Within hybrid DFT (HSE06), an O vacancy near the interface of amorphous ZrO2 on amorphous Al2O3 (3.1 Å into the amorphous ZrO2 from interface 2, at a site bonded to 2 Zr) (remark: one site in one model) is found to have an integrated spin density in charge state +1 of 1 μB, a shortest Zr-Zr distance across the vacancy in charge state +1 of 4.77 Å and a max. Hirshfeld spin per atom (Zr, q = +1) of 0.52 μB.
An O atom (bonded to 4 In; 2.82 Å from the defect) at an O vacancy holding one H (charge +1; as H on metal; the missing O was bonded to 2 In and 1 Ga; nearest metals Ga at 2.0 Å, In at 2.4 Å, In at 2.7 Å, In at 3.1 Å and In at 3.3 Å) in amorphous In-Ga-Zn oxide (In:Ga:Zn = 10:1:1) was studied in HSE06 on r2SCAN geometries (remark: such values missed their lab check; a learned potential made the glass), where its ¹⁷O quadrupolar coupling constant C_Q equals -2.87 MHz.
A Zn atom (neighbours O at 1.99, 2.03, 2.05, 2.12 and 2.21 Å; nearest metal Ga at 2.97 Å; 4.72 Å from the defect) at an O vacancy (charge +1; the missing O was bonded to 2 Ga and 1 Zn; nearest metals Ga at 1.7 Å, Ga at 2.9 Å, Zn at 3.0 Å, Ga at 3.0 Å and Ga at 3.7 Å) in amorphous Ga-Zn oxide (Ga:Zn = 1:1) was studied in HSE06 on r2SCAN geometries (remark: not checked against measurements; a learned potential made the glass; the isotropic part lacks core polarization; this form is never the stable one in HSE06), where its contact hyperfine coupling to the Zn-67 nucleus equals 13.4 MHz, its principal ⁶⁷Zn HFCC (smallest in magnitude) equals 13.0 MHz, its intermediate-magnitude principal value of the ⁶⁷Zn hyperfine tensor equals 13.2 MHz and its principal value of A(⁶⁷Zn) with the largest magnitude equals 14.1 MHz.
Within r2SCAN+rVV10, wurtzite Al0.67Sc0.33N with substitutional Ca on 12.5% of cations, charge-compensated by N vacancies on 4.17% of the N sublattice (stress-free, one quasi-random Al26Sc16Ca6N46 cell, single domain) (remark: not checked against measurements; linear only in small strains) is found to have a piezoelectric stress coefficient e33 of 3.11 C/m2, a piezoelectric stress coefficient e31 of -0.65 C/m2, a piezoelectric stress coefficient e15 of -0.26 C/m2 and a clamped-film piezoelectric coefficient e31,f of -3.10 C/m2.
shandite Tl2Rh3S2 (r2SCAN structure) was studied in r2SCAN with spin–orbit coupling + Boltzmann transport with a constant mean free path (remark: the same calculation in r2SCAN missed its lab check), where its ordinary Hall effect (OHE) coefficient in a weak a-axis magnetic field at 295 K (negative for electrons) equals 4.25 ×10⁻¹⁰ m³/C, its 295 K low-field ordinary Hall coefficient (B along c, electrons negative, holes positive) equals 7.77 ×10⁻¹⁰ m³/C and its 295 K ordinary Hall coeff. (low field, avg. over directions, − for electrons, + for holes) equals 5.42 ×10⁻¹⁰ m³/C.
Within ωB97M-V//r2SCAN+rVV10, the etch step (*O)2(*SiH)SiF + HF(g) → (*O)2SiF2 + *SiH2 (HF breaking the Si-Si dimer bond; O inserted in two of its back bonds) on Si(100)-(2×1):H with one H on each dimer atom (1.18 nm² cell) (remark: not checked against measurements) is found to have an initial-state adsorption energy E_ads (negative values indicate binding) of -0.27 eV and an energy of reaction, separated reactants to product of -2.02 eV.
The As vacancy in zinc-blende gallium monoarsenide [F-43m] (net spin 0 μB at charge +3 and 1 μB at charge +2) was studied in DD-r2SCAN (remark: one charge is never the lowest (negative U); such barriers missed their lab check, and real ones can be far lower), where its classical barrier to hole trapping by the defect in charge state +2, from configuration-coordinate curves equals 0.03 eV and its Marcus activation energy for hole capture by the defect in charge state +2 equals 0.02 eV.
the reaction SiCl(CH3)3* → Si(CH3)3* + Cl* on Ir(111) was studied in harmonic transition-state theory on rev-vdW-DF2 (remark: this method missed its lab check on barriers), where its 200 °C forward rate constant, log10(k/s⁻¹) equals 3.7, its 300 °C forward rate constant, log10(k/s⁻¹) equals 5.2, its 400 °C forward rate constant, log10(k/s⁻¹) equals 6.2, its log10 of the site-normalized backward rate constant in s⁻¹ at unit coverages, 300 °C equals -0.3 and its log10 γ at 300 °C, γ = reaction probability per gas-surface collision equals -5.7.
an interstitial O2 molecule in amorphous In-Ga-Zn oxide (In:Ga:Zn = 4:1:1) (at a site beside a void where it rests at charge 0 as a triplet O2 molecule, with O bonded to no metal, and O bonded to no metal) was studied in HISS (remark: a learned potential made the glass; not checked against measurements, and a related check on crystals missed; one site in one model), where its Ec − ε(0/2-) equals 1.34 eV, its Ec − ε(0/-) equals 1.46 eV and its Ec − ε(-/2-) equals 1.22 eV.
the reaction Mo(N(CH3)2)3(NH3)* → Mo(N(CH3)2)3* + NH3* on Mo/N-terminated β-Mo2N(001) was studied in rev-vdW-DF2 (remark: this method puts whole depositions too far uphill; the program warned about an electronic state), where its ΔrE for separately adsorbed species equals -1.09 eV.
The reaction N-H* + Ru(tmm)(CO)3 → N-Ru(CO)3(tmm·H)* (Ru(tmm)(CO)3 = tricarbonyl(trimethylenemethane)ruthenium) at a full inhibitor layer of CF3COOH (bound by CF3COOH + NH2* → C2O2F3* + NH3; 3.4 per nm²), less one molecule per cell, on amorphous Si3N4 film surface with NH2 and NH site densities of 4.3 and 4.3 nm⁻², respectively (1.16 nm² cell) was studied in rev-vdW-DF2//r2SCAN+rVV10 (remark: not checked against measurements; its edge-sharing tetrahedra may be unusually reactive; one patch of a glass that a learned potential made; the slab has a lower form), where its reaction energy from the separated reactants to the adsorbed products equals 0.20 eV.
the aqueous cleavage of the Si-O bond of Si(OH)3-OSi(OH)F2 (a cluster model of SiO2) by HF with H3O⁺ (3 further explicit waters, etchant at 1 mol/L, its parts already together, associative path) was studied in ωB97M-V/SMD//B3LYP-D4 (remark: this method missed its lab check; in ωB97M-V/SMD it lies below a neighboring minimum, so is no barrier from that side), where its ΔG‡(TS2, H transfer) measured from the separated reactants at 25 °C equals 24.3 kJ/mol.
Within DFT (r2SCAN), an O atom (bonded to 2 Ga and 1 Zn at 1.82 to 1.96 Å) in amorphous In-Ga-Zn-O (In:Ga:Zn = 1:3:2) (defect-free, quenched sample 7) (remark: such values missed their lab check; a learned potential made the glass) is found to have a ¹⁷O quadrupolar coupling constant C_Q of 5.78 MHz and a quadrupolar asymmetry parameter ηQ of 0.65.
An In atom (neighbours O at 2.07, 2.13, 2.20, 2.24 and 2.29 Å; H at 1.96 Å; nearest metal Zn at 3.02 Å; 1.96 Å from the defect) at interstitial H (charge 0; as H on metal; nearest metals Zn at 1.8 Å, In at 2.0 Å, In at 2.7 Å, Zn at 2.9 Å and Zn at 3.6 Å) in amorphous In-Ga-Zn oxide (In:Ga:Zn = 5:1:3) was studied in LAK on r2SCAN geometries (remark: a learned potential made the glass; the structure isn't a minimum in HSE06; this form is never the stable one in HSE06), where its integrated s spin density within the atom's PAW sphere equals -0.002 electrons, its p-projected spin density integrated over the atomic PAW sphere equals 0.007 electrons and its d-orbital spin population in the atom's PAW sphere equals 0.017 electrons.
the gas-phase reaction LaCp2(iPr) → LaCp2 + iPr was studied in ωB97M-V//PBE0-D3(BJ) (remark: not checked against measurements), where its bond-breaking enthalpy at 298 K equals 248.9 kJ/mol, its reaction free energy at 298 K and 1 bar equals 192 kJ/mol, its reaction free energy at 500 K and 1 bar equals 152 kJ/mol and its reaction free energy at 700 K and 1 bar equals 114 kJ/mol.
A Ga atom (bonded to 4 O; 3.21 Å from the defect) at an O vacancy holding one H (charge -1; as H on metal; the missing O was bonded to 2 Ga and 1 Zn; nearest metals Ga at 2.0 Å, Ga at 2.2 Å, In at 2.6 Å, Zn at 2.6 Å and Ga at 3.3 Å) in InGaZnO4 (amorphous, low density, 5.24 g/cm³) was studied in HSE06 on r2SCAN geometries (remark: such values missed their lab check; a learned potential made the glass; it may ionize in a larger cell; metals trap two of the electrons, and in HSE06 such forms are almost never as stable as charge +1), where its gallium-71 quadrupolar coupling C_Q equals 22.0 MHz.
Within HSE06 on r2SCAN+rVV10 geometries, AlN with 16.7% cation-site In doping in the layered-hexagonal (h-BN-type) phase, layers held planar (clamped to the wurtzite phase's (0001) plane at +1% biaxial strain, one quasi-random Al40In8N48 cell) (remark: not checked against measurements) is found to have an energy referenced to the wurtzite film of 432.5 meV per formula unit.
Within r2SCAN + Boltzmann transport with a constant mean free path, W2B [I4/mcm] (r2SCAN structure) (remark: this method missed its lab check; the lattice has imaginary phonons at 295 K in one or more functionals) is found to have an ordinary Hall effect (OHE) coefficient in a weak a-axis magnetic field at 295 K (negative for electrons) of -2.21 ×10⁻¹⁰ m³/C, a 295 K low-field ordinary Hall coefficient (B along c, electrons negative, holes positive) of -0.310 ×10⁻¹⁰ m³/C and a 295 K ordinary Hall coeff. (low field, avg. over directions, − for electrons, + for holes) of -1.58 ×10⁻¹⁰ m³/C.
Within HISS + one-dimensional multiphonon theory with HSE06 coupling, a vacancy of N in Si2N2O [Cmc21] (net spin 0 μB at charge +1 and 1 μB at charge 0) (remark: the same atoms are lower as another defect; depends on where the coupling is taken; such values missed their lab check badly, and real capture can be far faster) is found to have a direct MPE hole capture cross section at 300 K (initial charge 0) of 1.5e-23 cm².
a Pt adatom on bare TiN(100) (unreacted with the surface) was studied in r2SCAN+rVV10 (remark: this method missed its lab check), where its atomic binding energy to the surface, referenced to the atom in vacuum (positive if bound) equals 4.30 eV.
the gas-phase addition Ta((CH3)3CN)(N(CH3)2)3 + CH3OH → Ta((CH3)3CNH)(N(CH3)2)3(CH3O) was studied in ωB97X-D3(BJ), where its H–O distance in the product (broken bond) equals 3.69 Å, its Mayer bond order of the broken H-O bond in the product equals 0.00, its r_Ta–O (new bond, product geometry) equals 1.96 Å, its product Mayer bond order for the newly created Ta–O bond equals 0.96, its r_H–N (new bond, product geometry) equals 1.01 Å and its product Mayer bond order for the newly created H–N bond equals 0.91.
Within ωB97M-V//ωB97X-D3(BJ), the gas-phase dissociation Ru(MeCp)(NH2)⁻ → Ru(MeCp) + NH2⁻ (remark: not checked against measurements) is found to have a 0 K dissociation energy of 3.46 eV.
Al(C2H5)Br2* dissociation into AlBr2* and C2H5* on the Al/Sc-terminated Al3Sc(111) surface was studied in r2SCAN+rVV10//rev-vdW-DF2 (remark: this method puts whole depositions too far uphill), where its ΔrE for separately adsorbed species equals 0.27 eV.
Within ωB97M-V/SMD//B3LYP-D4 with no outer waters, [Mg(OH)2(H2O)4] (solvent: water) (distorted octahedral, singlet) is found to have a WBO(Mg–OH) of 0.14, a lowest Mg–O(H2O) WBI of 0.07 and a WBI_max(Mg–OH₂) of 0.08.